First-principles data

AlPO4 (space group No. 82) | r2SCAN | highest phonon frequency ω_max 1240 1/cm | highest zone-centre LO frequency 1240 1/cm | average phonon frequency 552 1/cm | Debye temperature from the mean phonon frequency 1059 K | largest phonon band gap 348 1/cm | zero-point vibrational energy (ZPVE) 102.6 meV per atom [experimental value: AlPO4 (α-quartz type, P3121): Debye temperature = 492.5 K (298 K, from elastic constants, ultrasonic pulse)]